Calculated properties

At the r2SCAN+rVV10 level, 1,2,4-triazole adsorbed on methyl-functionalized amorphous SiO2 (model of SiOCH) with 2.8 Si-CH3/nm² and 1.4 OH/nm² (1.45 nm² supercell) (remark: one patch of a glass that a learned potential made; the slab may have a lower form) shows a minimum interatomic distance between N of the adsorbed molecule and H of the substrate surface of 1.66 Å, a minimum interatomic distance between H of the adsorbed molecule and O of the substrate surface of 1.86 Å and a net QTAIM (Bader) charge of the adsorbed species of 0.04 e.